Computed values

| compound | space group | system | functional | remark | result | expt. |
|---|---|---|---|---|---|---|
| In2TiO5 | Pnma, No. 62 | - | Boltzmann equation in the hybrid HSE06 | - | share of the lattice thermal conductivity that is tunnelling between modes at 300 K by the Boltzmann equation in HSE06 16.63 %; ratio of the best direction's lattice thermal conductivity to the worst's at 300 K by the Boltzmann equation in HSE06 1.39; lattice thermal conductivity in its worst direction at 300 K by the Boltzmann equation in HSE06 4.12 W/(m K); mean width of the phonons, as a share of their frequency, at 300 K by the Boltzmann equation in HSE06 3.68 %; mean lattice thermal conductivity in HSE06 at 300 K 4.95 W/(m K) | - |
| Ti4CN3 | Cmmm, No. 65 | - | r2SCAN | - | density 5.29 g/cm³; energy above competing phases 2 meV/atom; cohesive energy 6.82 eV/atom; states at Fermi level 0.36 per eV per atom | - |
| Y2O3 | R-3c | - | Boltzmann equation in the hybrid HSE06 | - | share of the lattice thermal conductivity that is tunnelling between modes at 300 K by the Boltzmann equation in HSE06 2.67 %; ratio of the best direction's lattice thermal conductivity to the worst's at 300 K by the Boltzmann equation in HSE06 1.07; lattice thermal conductivity in HSE06 at 300 K in the worst direction 12.2 W/(m K); mean width of the phonons, as a share of their frequency, at 300 K by the Boltzmann equation in HSE06 1.67 %; mean lattice thermal conductivity at 300 K by the Boltzmann equation in HSE06 12.72 W/(m K) | Y2O3 (cubic, Ia-3): thermal conductivity 14 W/(m K) (polycrystal, 300 K) |
| Hf3TiN4 | R-3m, No. 166 | - | r2SCAN | - | resistivity at 300 K of a square wire 8 nm wide in r2SCAN 31.5 μΩ cm | - |
| PrAl2Si2 | P-3m1 | (10-11) surface | r2SCAN | - | surface energy 0.81 J/m2 | - |
| Sr2CuO3 | Immm, No. 71 | - | r2SCAN+U | - | shear modulus 61 GPa; Young's modulus 154 GPa | - |
| MgSiAsP | Cc, No. 9 | temperature: 600, bands: hse06, carriers: electrons, doping: 19 | AMSET without the carriers' screening of phonons (r2SCAN's bands fitted to HSE06's, with spin-orbit coupling) | - | Seebeck coefficient with 10¹⁹ electrons per cm³ at 600 K by AMSET -254 μV/K; peak power factor with electrons at 600 K by AMSET 12.2 μW/(cm K²); peak power factor with electrons at 600 K by AMSET along the best axis 14.4 μW/(cm K²); ratio of the best axis's peak power factor with electrons at 600 K by AMSET to the worst axis's at that doping 1.2; peak figure of merit with electrons at 600 K for an assumed lattice 0.42 | - |
| HfTiB4 | P6/mmm | - | r2SCAN | - | magnetic moment 0.00 μB/atom | - |
| Cu2MgSnS4 | I-4, No. 82 | temperature: 300 | r2SCAN+rVV10 | - | lattice thermal conductivity in its best direction at 300 K by the Boltzmann equation in r2SCAN 6.95 W/(m K); mean lattice thermal conductivity with one isotope of each element at 300 K by the Boltzmann equation in r2SCAN 6.82 W/(m K); share of the heat-carrying phonons' scattering that is by four-phonon collisions at 300 K by the Boltzmann equation in r2SCAN 17.9 %; free path beyond which half of the heat is carried at 300 K by the Boltzmann equation in r2SCAN 164.4 nm; lattice thermal conductivity along a at 300 K by the Boltzmann equation in r2SCAN 6.95 W/(m K); lattice thermal conductivity along b at 300 K by the Boltzmann equation in r2SCAN 6.95 W/(m K) | - |
| CaPd2Al | P6_3/mmc, No. 194 | - | r2SCAN | - | bulk modulus 65 GPa | - |
| 4H-BaMnO3 | P63/mmc | - | r2SCAN+U | - | density 6.26 g/cm³; energy above competing phases 10 meV/atom | BaMnO3 (β, hexagonal, P63/mmc): density 6.07 g/cm³ (pycnometry) |
| Ba2ZnO3 | C2/c, No. 15 | - | HSE06, with r2SCAN's spin-orbit correction | - | theoretical band gap in the photodiode 4.41 eV | - |
| CaMgO2 | R-3m | temperature: 300 | r2SCAN+U | - | lattice thermal conductivity in its best direction at 300 K by the Boltzmann equation in r2SCAN+U 16.27 W/(m K); mean lattice thermal conductivity with one isotope of each element at 300 K by the Boltzmann equation in r2SCAN+U 15.28 W/(m K); share of the heat-carrying phonons' scattering that is by four-phonon collisions at 300 K by the Boltzmann equation in r2SCAN+U 10.7 %; free path beyond which half of the heat is carried at 300 K by the Boltzmann equation in r2SCAN+U 18.2 nm; lattice thermal conductivity along a at 300 K by the Boltzmann equation in r2SCAN+U 14.03 W/(m K); lattice thermal conductivity along b at 300 K by the Boltzmann equation in r2SCAN+U 14.03 W/(m K) | - |
| Ca4LaTe5 | I4/m, No. 87 | - | r2SCAN | - | bulk modulus 43 GPa | - |
| YMoN2 | Pnma | (111) surface | r2SCAN | - | surface energy 2.10 J/m2 | - |
| Pd7Te | Fm-3m, No. 225 | - | r2SCAN | - | magnetic moment 0.00 μB/atom | - |
| Mg2ZnTe3 | Cc | - | AMSET without the carriers' screening of phonons (r2SCAN's bands fitted to HSE06's, with spin-orbit coupling) | - | mobility of electrons at 300 K by AMSET 292 cm²/(V s); peak power factor with electrons at 300 K by AMSET 2.8 μW/(cm K²); Seebeck coefficient with 10¹⁹ electrons per cm³ at 300 K by AMSET -110 μV/K; peak figure of merit with electrons at 300 K for an assumed lattice 0.08; mobility of electrons at 300 K by AMSET along the second-best axis 291 cm²/(V s); rate at which polar phonons scatter electrons in the pure crystal at 300 K 32.9 per ps | - |
| chalcopyrite ZnSiAs2 | - | - | PBEsol, with HSE06's band energies | - | weighted electron mobility, the mobility times the density-of-states mass to the power 3/2 190 cm²/(V s); electron mobility along c 270 cm²/(V s) | - |
| Hf6PtC4 | C2/m | - | r2SCAN+rVV10 | - | formation energy -0.76 eV/atom | - |
| Cd3SbI2Cl | Pm, No. 6 | - | HSE06 | - | assured complexity factor of the electrons in HSE06 1; assured density-of-states mass of the electrons in HSE06 0.20 mₑ; least vertical distance from the electrons' band to the next, near its edge, in HSE06, up to 5 eV 0.52 eV; mean mass of the heavier carrier in HSE06 0.369 mₑ | - |
| Ga4SnSb2Te | I-4, No. 82 | - | r2SCAN, on the structure from HSEsol, of the electrons alone, at long wavelengths | - | refractive index in r2SCAN 3.927; birefringence in r2SCAN 0.035 | - |
| Ba8In8O19 | Cm | (130) surface | r2SCAN | may be polar | surface energy 1.02 J/m2 | - |
| MgBeGe2P4 | I-4, No. 82 | - | HSE06 | - | formation energy -0.32 eV/atom | - |
| TiNbGa | P63/mmc | - | r2SCAN | - | density 7.17 g/cm³; energy above competing phases -35 meV/atom; cohesive energy 5.12 eV/atom; states at Fermi level 0.40 per eV per atom | - |
| MgSc2Te4 | C2/m | temperature: 300, mass of: Mg, mass: 72.6 | Boltzmann equation in PET-MAD, on a structure that the potential relaxed and DFT didn't, with Mg's mass set to 72.6 | - | mean lattice thermal conductivity at 300 K by the Boltzmann equation in a learned potential, with one element's mass changed 1.56 W/(m K); lattice thermal conductivity in its best direction at 300 K by the Boltzmann equation in a learned potential, with one element's mass changed 2.03 W/(m K); lattice thermal conductivity in its worst direction at 300 K by the Boltzmann equation in a learned potential, with one element's mass changed 0.97 W/(m K); ratio of the best direction's lattice thermal conductivity to the worst's at 300 K by the Boltzmann equation in a learned potential, with one element's mass changed 2.09; mean lattice thermal conductivity with one isotope of each element at 300 K by the Boltzmann equation in a learned potential, with one element's mass changed 1.57 W/(m K); mean width of the phonons, as a share of their frequency, at 300 K by the Boltzmann equation in a learned potential, with one element's mass changed 2.97 % | - |
| NbFe4Al8 | I4/mmm, No. 139 | - | phonons alone in PBEsol, with the spins held in order, at 300 K | - | phonon-limited mean free path of electrons at 300 K 8.0 nm; phonon-limited resistivity at 300 K 24.72 μΩ cm | - |
| CaAl2Se2S2 | R-3m, No. 166 | - | r2SCAN+rVV10 | - | density-of-states mass of the electrons 0.25 mₑ; density-of-states mass of the holes 3.62 mₑ; electrons' least distance to the next band, among the states near their edge 0.34 eV; electron mass in the lightest direction 0.19 mₑ; electron mass in the heaviest direction 0.49 mₑ; distance from the electrons' edge to the other spin's 0.00 eV | - |
| LiMgInO3 | Imm2 | - | the Bethe-Salpeter equation for an X-ray absorption spectrum (on r2SCAN's bands) | at one of O's 3 sites | cross-section at the first peak of the O K edge by the Bethe-Salpeter equation 1.28 Mb | - |
| Ca2Au10Bi3 | R3m, No. 160 | - | r2SCAN+rVV10, for the best-conducting or the mean polarisation | above a zero of ε1 at 0.75 eV that is too damped to count | energy of the lowest plasmon for the best-conducting or the mean polarisation 11.21 eV | - |
| InAsO3 | R3m | - | r2SCAN | - | lattice thermal conductivity in its best direction at 300 K by the Boltzmann equation in r2SCAN 7.25 W/(m K); rise in the lattice thermal conductivity in r2SCAN at 300 K with one isotope of each element 0.05 % | - |
| Ba2Ag2Te3 | C2/m | temperature: 300 | HSE06 | - | lattice thermal conductivity in its best direction at 300 K by the Boltzmann equation in HSE06 0.62 W/(m K); mean lattice thermal conductivity with one isotope of each element at 300 K by the Boltzmann equation in HSE06 0.52 W/(m K); share of the heat-carrying phonons' scattering that is by four-phonon collisions at 300 K by the Boltzmann equation in HSE06 17.0 %; free path beyond which half of the heat is carried at 300 K by the Boltzmann equation in HSE06 15.2 nm; lattice thermal conductivity along a at 300 K by the Boltzmann equation in HSE06 0.49 W/(m K); lattice thermal conductivity along b at 300 K by the Boltzmann equation in HSE06 0.62 W/(m K) | - |
| ZrSnO3 | R-3, No. 148 | - | r2SCAN+U+rVV10 | - | shear modulus 24 GPa; Young's modulus 60 GPa | - |